Simulation summary

Crystal & Space group & System & experiment & Functional & Remark & Result \\
\hline
AuAg2Cu2In7 & P2 & -3% biaxial strain in the (001) plane, other dimensions held & - & GGA-PBEsol & doubtful & energy relative to the unstrained cell 23.97 meV/atom \\
rutile GeO$_2$ & P4$_2$/mnm, tetragonal & - & band gap 4.68 eV (rutile) & GW (G₀W₀@LDA) & - & calculated band gap 3.08 eV \\
L12 Ni$_3$Pt & Pm$\bar{3}$m, cubic & - & - & GGA-PBEsol & - & spin polarisation near the Fermi level -69.89 %; largest spin moment on one atom 0.695 μB \\
stannite-type CuGaS$_4$Zn$_2$ & - & - & - & GGA-PBEsol & - & lowest optical phonon at the zone centre (negative if imaginary) 86.17 cm⁻¹ \\